First-principles data

At the r2SCAN level, Ba3 O4 Sr1 [Pm-3m, cubic] shows a formation energy from the elements of -2.78 eV/atom.
According to r2SCAN, In7 K2 Sr1 [Cmcm, orthorhombic] has a formation energy from the elements of -0.38 eV/atom.
According to r2SCAN+rVV10, Cd1 S4 Zn3 [P-43m, cubic] has a formation energy from the elements of -0.91 eV/atom.
At the r2SCAN+rVV10 level, K2NiF4-type Sr2HfO4 (no spin) shows a formation energy from the elements of -3.49 eV/atom.